First-principles data

an optimally tuned hybrid with spin-orbit coupling predicts that Sr₃GaN₃ (strontium gallium nitride) [P6₃/m, no. 176] has a computed bandgap of 1.54 eV.

r²SCAN predicts that ordered Sr₀.₂Ca₀.₈O [C2/m, no. 12] has a ΔE_f of -3.15 eV/atom.

r²SCAN predicts that Nb2Be3Si [Fmmm] has a ΔE_f of -0.44 eV/atom.

r²SCAN predicts that the (213̄0) face of Zr₂GaN (zirconium gallium nitride) [P6₃/mmc, no. 194] has a surface formation energy of 1.79 J m⁻².